Calculated properties

Formula	Symmetry	Method	Calculated band gap [eV]
Ga2NP	P-4m2	DFT-PBEsol	0.51